When perovskite BaTiO$_{3}$ doped with La and K on the Ba site (1 and 1 per 8 formula units, respectively) (lowest arrangement found, stress-free, space group Cm) is calculated with HSE06 on r2SCAN+rVV10 geometries (remark: not checked against measurements), the computed bandgap energy is 3.76 eV. When Na on Al's site in α-Al2O3 (R-3c) (net spin 1 μB at charge -1 and 0 μB at charge -2) is calculated with r2SCAN meta-GGA (remark: less sure for a partly filled level; such energies were too low in their lab check), the vertical optical emission energy, conduction band to defect, charge -1 before capture is 5.60 eV, the vertical optical ionization energy, electron to the conduction band, initial charge state -2 is 6.79 eV, the vertical emission energy for recombination of a valence band hole with the defect in charge state -2 is 0.36 eV and the vertical valence-band-to-defect transition energy, initial charge -1 is 1.55 eV. We ran r2SCAN+rVV10 on polar orthorhombic Hf$_{0.5}$Zr$_{0.5}$O$_{2}$ (space group 29) with a cation-site Ti fraction of 12.5% ((001) film at 0% biaxial strain, one quasi-random Hf14Zr14Ti4O64 cell, uniform polarization reversal through the tetragonal structure) (remark: not checked against measurements; the tetragonal structure is distorted) and found that its polarization switching barrier is 52.4 meV per formula unit, its energy difference between the reversed and initial states at fixed dopant positions is 3.6 meV per formula unit and its half the switched polarization along c is 53.3 μC/cm2. When interstitial Mg diffusion in cubic zinc(II) sulfide (path: the lowest for long-range travel, charge +2) is calculated with DFT (PBEsol) (remark: a rival form or path lies close; not checked against measurements), the ΔP$_{min}$, lowest principal value of the transition-state elastic dipole tensor less the orientational average of the ground-state one (P > 0 for expansion) is -2.5 eV, the ΔP$_{2}$ (ΔP$_{1}$ ≤ ΔP$_{2}$ ≤ ΔP$_{3}$), principal values of the saddle-point elastic dipole minus the orientation-averaged ground-state dipole, positive = expansive is 2.6 eV and the highest principal value of the activation elastic dipole tensor (saddle point minus orientation-averaged ground state, positive for expansion) is 2.6 eV. We ran HSE06 on r2SCAN geometries on an O atom (bonded to 1 In and 3 Zn; 3.80 Å from the defect) at interstitial H (charge -1; as a hydroxyl; nearest metals Zn at 2.4 Å, Zn at 2.6 Å, Zn at 2.7 Å, Zn at 2.9 Å and Zn at 3.0 Å) in a-In-Zn-O (cation ratio In:Zn = 1:5) (remark: such values missed their lab check; a learned potential made the glass; it may ionize in a larger cell; metals trap two of the electrons, and in HSE06 such forms are almost never as stable as charge +1) and found that its ¹⁷O NMR quadrupolar coupling parameter C_Q is -4.03 MHz. We ran r2SCAN+rVV10 on the band of the antisymmetric La-O stretch of O bonded to three La and Si (2 modes per cell) at the reacting site after the step SiMe3(NMe2) → SiMe3* + NMe2* on clean (0001) facet of hexagonal La$_{2}$O$_{3}$ (1.2 nm² cell) (remark: such values missed their lab check in r2SCAN+rVV10; the product may have lower forms; less sure, as it couples to atoms that were held) and found that its harmonic band position averaged over modes with intensities as weights is 348 cm^-1 and its harmonic wavenumber with deuterium substituted for hydrogen is 322 cm^-1. When the SiH$_{2}$Cl$_{2}$* → SiH$_{2}$Cl* + Cl* step on Si-terminated TaSi$_{2}$(10$\bar{1}$2) at a N(CH$_{3}$)$_{2}$ precoverage of 3.9 nm⁻² (1.53 nm² cell) is calculated with r2SCAN+rVV10//rev-vdW-DF2 (remark: the same calculation in rev-vdW-DF2 missed its lab check on clean surfaces' barriers; an adsorbed state may be short-lived; it may split as it lands; the layer rearranges into a higher form than its reference, and a lower one may exist; further bonds break past the saddle), the energy barrier for the surface reaction from the adsorbed initial state is 0.95 eV. We ran r2SCAN meta-GGA on an added hydrogen atom in amorphous Ta$_{50}$C$_{25}$N$_{25}$ (in one cell, at the highest saddle of the easiest endless path, with nearby atoms Ta 1.76, Ta 1.80, Ta 1.81, N 1.97 Å away) (remark: a learned potential made the glass) and found that its H imaginary frequency, lowest of 3 modes, frozen-host approximation is 276 cm^-1, its median of the three hydrogen vibration frequencies in the frozen-host approximation is 1812 cm^-1 and its H vib. freq. (highest of 3, fixed host) is 2020 cm^-1. When substitutional Nb at a site 2.3 Å below the Pt(111) surface is calculated with rev-vdW-DF2 (remark: this method missed its lab check on pure metals), the substitutional energy of Nb at the Pt site (μ_Nb and μ_Pt from the pure solids) is -3.70 eV and the solute segregation energy (zero at the corresponding site 4.6 Å deep, negative where this site is more stable) is -0.30 eV. We ran rev-vdW-DF2//r2SCAN+rVV10 on the reaction O-ZnCl* + Sb(SiMe3)3 → O-Zn(Sb(SiMe3)2)* + SiMe3Cl (ligand swap with a co-reactant; following O-H* + ZnCl2 → O-ZnCl* + HCl; the grafted Zn is bonded to one O and one OH of the surface) on silanol-terminated SiO$_{2}$(101) in the α-cristobalite structure, α$_{OH}$ = 4.9 OH/nm² (single silanols only) (1.63 nm² cell) (remark: not checked against measurements) and found that its ΔE$_{ads}$ before reaction (negative if bound) is -1.39 eV, its energy change on going from the separated reactants to the separated products is -0.64 eV, its reaction energy from separated reactants to separated products, best site found is -0.71 eV, its reaction energy to the adsorbed product state, referenced to the separated reactants, before desorption is -1.17 eV and its desorption energy of the gaseous product is 0.53 eV. When the reaction CH$_{2}$CH* + O* → C$_{2}$H$_{2}$* + OH* on the Ir(100) surface is calculated with r2SCAN+rVV10//rev-vdW-DF2 (remark: the same calculation in rev-vdW-DF2 missed its lab check), the energy barrier measured from the isolated adsorbed reactants is 1.06 eV. We ran HSE06 hybrid DFT on a Ta–C defect pair (TaHf–CO) in hafnium zirconate (Pc) (an ordered alloy, in its lowest form at each charge) (remark: not checked against measurements) and found that its lowest principal value of the defect elastic dipole, q = -1, Fermi energy at the valence-band maximum (expansion positive) is 0.3 eV, its elastic dipole P$_{mid}$ (intermediate eigenvalue, positive for outward expansion of the crystal), charge -1, E$_{F}$ = VBM is 5.1 eV and its P$_{1}$ in the -1 charge state for E$_{F}$ = E$_{v}$ (elastic dipole principal values ordered P$_{1}$ ≥ P$_{2}$ ≥ P$_{3}$, positive for dilatation of the crystal) is 6.7 eV. When an O atom (bonded to 3 In; 2.85 Å from the defect) at an O vacancy with one H 3.2 Å away (charge -1; as H on metal; the missing O was bonded to 2 In, 1 Ga and 1 Zn; the metals nearest to the vacant site are Ga at 1.5 Å, In at 1.9 Å, In at 2.1 Å, Ga at 3.7 Å and In at 3.8 Å) in a-InGaZnO (In:Ga:Zn = 4:1:1) is calculated with r2SCAN meta-GGA (remark: such values missed their lab check; a learned potential made the glass; it may ionize in a larger cell; metals trap two of the electrons, and in HSE06 such forms are almost never as stable as charge +1; includes a lasting rearrangement of the glass), the ¹⁷O NMR quadrupolar coupling parameter C_Q is 4.37 MHz and the η (EFG) is 0.30. When an interstitial O defect in the near-interface region of an amorphous Al$_{2}$O$_{3}$/bixbyite In$_{2}$O$_{3}$(001) stack (2.7 Å into the amorphous Al2O3 from interface 2, bonded to 1 Al + 1 In + 1 O at charge +2, bonded to 3 Al at charge -2) is calculated with HSE06 hybrid DFT (remark: one site in one model; not converged with the cell's size; its depth differs with its charge; this method missed its lab check; includes rebonding), the mass-weighted structural difference between the equilibrium geometries in charge states +2 and 0 is 16.7 amu^½ Å. When an N atom (in C12H31MoN4, which has no bond to the surface; bonded to C and Mo; one of 2 alike) of reacted Mo(NtBu)2(NMe2)2 (turned into C12H31MoN4 (with H from the slab, with no bond to the surface)) on Ru(0001) with one fcc-bound H atom per top-layer Ru atom (coverage 0.63 per nm²) is calculated with r2SCAN ΔSCF on r2SCAN+rVV10 geometries (remark: not checked against measurements; other products may be lower), the initial-state part of the N 1s shift (relative to N bonded to C and Mo in gaseous Mo(NtBu)2(NMe2)2, after adding the adsorbate-free surface's work function) is 2.40 eV. When a vacuum-separated Hf$_{0.5}$Zr$_{0.5}$O$_{2}$ (100) slab containing 6 cation planes and constructed from the non-centrosymmetric orthorhombic structure (space group Pca2_1) (polar axis c, Hf and Zr in alternate planes, 1×2 cell, bare, doped with 2 Sm for Hf and 1 O vacancy per 51 Å² cell, dopants in the outermost cation layer at the face with the lower vacuum level before doping) is calculated with LDA on r2SCAN+rVV10 geometries (remark: not checked against measurements; the doped film is only metastable), the E$_{sol}$(Sm), bixbyite Sm$_{2}$O$_{3}$ consumed, monoclinic HfO$_{2}$ released is -0.225 eV per Sm and the doping-induced shift in the vacuum-level offset (high-E$_{vac}$ side minus low-E$_{vac}$ side, as assigned before doping) is 1.28 eV. When atomic N on the Si-terminated C49-TiSi2(021) surface (axes a < c < b, the most weakly bound atom of an adsorbed layer of 4.9 N atoms/nm² (4 per cell), with the others left on the surface, most stable site) is calculated with rev-vdW-DF2 (remark: the real surface would probably be partly covered by its own adatoms), the ν$_{min}$(N) (lowest of 3 modes, fixed host) is 258 cm^-1, the frequency ν of the second stiffest of the three localized N modes with the host held fixed is 315 cm^-1 and the frozen-host frequency of the hardest of the three vibrational modes of the nitrogen atom is 841 cm^-1. When the gas-phase ion-pair formation e⁻ + Mo(CO)5(NMe3) → Mo(CO)5⁻ + NMe3⁺ + e⁻ is calculated with PBE0-D3(BJ)//ωB97X-D3(BJ) (remark: not checked against measurements), the thermochemical threshold at 0 K is 6.86 eV. When one F atom on a free-standing trigonal-prismatic (1H) WSe$_{2}$ monolayer with one missing Se in each face at the closest possible spacing is calculated with r2SCAN+rVV10 (remark: r2SCAN+rVV10 missed the one such barrier measured; bonds of the sheet break open; only between two bound sites, not for getting free; leaving the opening costs more), the ΔE‡ for passage through the sheet (from the landing site) is 2.14 eV. We ran DD-PBE0 on r2SCAN geometries on interstitial Co in Si-rich a-SiN:H (13 at.% H) (charge +2, Fermi level at mid-gap, mean over cells' lowest sites) (remark: not checked against measurements; the glass is a bond-switching model; charge or spin leaves the guest in some cells; the glass settled further in some cells; this method may prefer other sites) and found that its solution energy relative to a free cobalt atom is -0.59 eV. When Fe_Si at the C core of the 90° Shockley partial dislocation in carborundum (F$\bar{4}$3m) (Burgers vector 1/6⟨112⟩, line along ⟨110⟩, glide plane (111), core structure: glide set, with the double-period reconstruction, one defect per 12.3 Å of line) is calculated with HSE06 on r2SCAN geometries (remark: not checked against measurements), the most stable charge state at the dislocation core with the Fermi level at mid-gap is 0.00 e, the equilibrium charge state q in the bulk for E$_{F}$ = E$_{VBM}$ + E$_{g}$/2 is -1 e, the charge transition level ε(0/-1) at the dislocation core, relative to the bulk VBM is 1.64 eV, the +2/+1 charge-state transition energy in the bulk crystal, away from the dislocation, referenced to the bulk valence band edge is 0.12 eV, the +1/0 charge-state transition energy in the bulk crystal, away from the dislocation, referenced to the bulk valence band edge is 0.57 eV and the 0/-1 charge-state transition energy in the bulk crystal, away from the dislocation, referenced to the bulk valence band edge is 0.97 eV. When W on Hf's site near the interface of amorphous HfO2 on monolayer WSe2 (2.7 Å into the amorphous HfO2 from interface 1, at a site bonded to 7 O) is calculated with HSE06+D3(BJ) (remark: one site in one model; this method missed its lab check), the 183W isotropic hyperfine interaction at the main spin-bearing atom, charge state +1 is -99.0 MHz. We ran rev-vdW-DF2//r2SCAN+rVV10 on the etch step (*Ge)3GeH + NF2(g) → (*Ge)3Ge• + NHF2(g) (NF2• taking H) on H-terminated Ge(111) (one H per surface Ge atom) (1.25 nm² cell) (remark: not checked against measurements) and found that its energy of adsorption before reaction (negative = favourable) is -0.10 eV, its ΣE(isolated products) − ΣE(isolated reactants) is -0.25 eV, its E(adsorbed products) − E(separated reactants) is -0.45 eV and its desorption energy of the gas-phase product is 0.20 eV. We ran r2SCAN+rVV10//rev-vdW-DF2 on the reaction CH3NCHC(CH2)O* → CH3NCH* + CH2CO* on Ni/Si-terminated NiSi(010) (axes b < a < c) (remark: not checked against measurements) and found that its reaction energy E$_{rxn}$, non-interacting separate adsorbates is -0.10 eV.